According to transition-state theory on rev-vdW-DF2//r2SCAN+rVV10 (no better than guessing on published processes), the initial uptake of MoO2Cl2 after the inhibitor (dimethylamino)trimethylsilane (100 Pa; a layer with a one-molecule gap in each cell wherever it stays) on bare tungsten(110) versus amorphous HfO2, OH coverage 6.7 nm⁻² (precursor at 10 Pa) (remark: this method missed its lab check on sticking probabilities; first steps on ideal surfaces, not a film's selectivity; one patch of a glass that a learned potential made; this approach missed its lab check on selectivity; uptake on W(110) may be too high) has a log10 of the uptake rate on W(110) over that on HfO2 (250 °C) of 0.6.